{"formula": "Y3NbO7", "sg": "C222_1, orthorhombic", "xc": "DFT-HSE06", "theoretical bandgap energy [eV]": 4.4}
{"formula": "(001) NaBeN surface", "sg": "I4_1/acd, tetragonal", "xc": "DFT-r2SCAN", "surface energy γ [J/m^2]": 0.3}
{"formula": "Ca3In2Te4", "sg": "P-3m1, trigonal", "xc": "DFT-r2SCAN", "theoretical minimum direct band gap [eV]": 1.31, "theoretical E_g (with SOC) [eV]": 0.60}
{"formula": "Sb4Si3O12", "sg": "I-43d, cubic", "xc": "r2SCAN+rVV10", "theoretical bandgap energy [eV]": 4.5}
{"formula": "Ca4Ni3O10", "sg": "C2/m", "xc": "DFT-HSE06", "theoretical minimum direct band gap [eV]": 2.72}
{"formula": "Hf6C5", "sg": "C2/m", "xc": "DFT-r2SCAN", "V/N [Å³ per atom]": 14}
{"formula": "Co2PdPt2", "sg": "Cmmm", "xc": "DFT-r2SCAN", "mass density [g/cm^3]": 14.93, "energy relative to competing phases [meV per atom]": 10, "cohesion energy [eV atom⁻¹]": 5.10, "density of states at the Fermi energy [per eV per atom]": 0.69}
{"formula": "Ti6Si8TeS", "sg": "Imm2, orthorhombic", "xc": "DFT-r2SCAN", "theoretical bandgap energy [eV]": 0.0}
{"formula": "(321) Li3La3Sb4 surface", "sg": "I-43d, cubic", "xc": "DFT-r2SCAN", "surface energy γ [J/m^2]": 0.6}
{"formula": "PdIn2", "sg": "Fm-3m, cubic", "xc": "DFT-r2SCAN", "elastic shear modulus [GPa]": 28, "Young's modulus (Y) [GPa]": 75}
{"formula": "ZnH(OH)", "sg": "P3m1, trigonal", "xc": "DD-r2SCANH with spin-orbit coupling", "theoretical bandgap energy [eV]": 5.1}
{"formula": "zircon-type HfSiO4", "case": "H interstitial", "xc": "the study of a defect (r2SCAN, against HSE06's band edges)", "mid-gap defect formation energy in the most favourable chemical-potential limit [eV]": 1.80}